DFT results

ordered NiSi0.125Ge0.875 [Pm, #6], (001) plane strained biaxially by +2.4% by DFT (PBEsol) (remark: doubtful: the average over energy may be far from the value at the Fermi level itself, and can even change the other way) => electronic density of states near the Fermi level (within about 0.4 eV) 0.297 states/eV per atom
Ta3WMo4N4 [P4mm, #99] by DFT-LDA => electronic density of states near the Fermi level (within about 0.4 eV) 0.304 states/eV per atom
MoSi7C8 [R3m, #160], -0.5% axial strain in the [0001] direction by DFT (PBEsol) => electronic density of states near the Fermi level (within about 0.4 eV) 0.120 states/eV per atom, strain energy 0.426 meV/atom, stress along the uniaxial loading direction (positive for tension) -2.571 GPa
Ta2Nb2ZrWN6 [P-6, #174], lattice fixed to that of Ta2Nb2MoWN6 by DFT (PBE) => electronic density of states near the Fermi level (within about 0.4 eV) 0.126 states/eV per atom
Pt5Ir3Si8 [Pm, #6], at 4.5 gigapascals by WC => electronic density of states near the Fermi level (within about 0.4 eV) 0.187 states/eV per atom
ZrTi4Nb3N8 [R3m, #160], ε = +3% along [0001], all other strain components zero by DFT-LDA => electronic density of states near the Fermi level (within about 0.4 eV) 0.413 states/eV per atom, strain energy 13.74 meV/atom, stress along the uniaxial loading direction (positive for tension) 14.37 GPa
VTaGe4 [Pmc2_1, #26], -1% axial strain in the [001] direction by DFT (PBEsol) => electronic density of states near the Fermi level (within about 0.4 eV) 0.574 states/eV per atom, strain energy 0.985 meV/atom, stress along the uniaxial loading direction (positive for tension) -1.950 GPa
Hf2WVO8 [Cmmm, #65], +2% equibiaxial strain in (100), other strain components zero by DFT-LDA => electronic density of states near the Fermi level (within about 0.4 eV) 0.514 states/eV per atom, electron spin polarization in an energy window around EF 48.11 %, maximum site-projected spin moment 2.331 μB
Sn4Si4C5Ge3 [P3m1] by rev-vdW-DF2 => electronic density of states near the Fermi level (within about 0.4 eV) 0.153 states/eV per atom
ZrWSn2S8 [C2/m, #12], [010]–[001] shear strain: +3.38% by DFT (PBEsol) => electronic density of states near the Fermi level (within about 0.4 eV) 0.384 states/eV per atom
ordered Hf0.25Ti0.75Si [Pm, #6], ordering with Pm symmetry, 40% of pairs unlike by DFT (PBE) => electronic density of states near the Fermi level (within about 0.4 eV) 0.402 states/eV per atom, energy per atom referenced to the P21/m atomic arrangement 0.030 meV/atom
ScTaInC [P3m1, #156], ordering with P3m1 symmetry, 33% of pairs unlike by DFT-LDA => electronic density of states near the Fermi level (within about 0.4 eV) 0.355 states/eV per atom
Mn3GaN [Pm-3m], spins alternating (111) planes by DFT (PBEsol) => electronic density of states near the Fermi level (within about 0.4 eV) 0.790 states/eV per atom, maximum site-projected spin moment 1.322 μB, E − EFM (FM-initialized reference) -4.84 meV per Mn atom; vs measured: Mn3GaN (cubic, Pm-3m): ordered moment 2.34 μB (for Mn, 4.2 K)
Ti2CN [Cmmm, #65] by DFT-LDA => electronic density of states near the Fermi level (within about 0.4 eV) 0.307 states/eV per atom
PtNiSi2 [Pm, #6] by DFT (PBE) => electronic density of states near the Fermi level (within about 0.4 eV) 0.288 states/eV per atom
Nb2W2S5TeSe2 [Pm] by DFT (PBE) => electronic density of states near the Fermi level (within about 0.4 eV) 0.339 states/eV per atom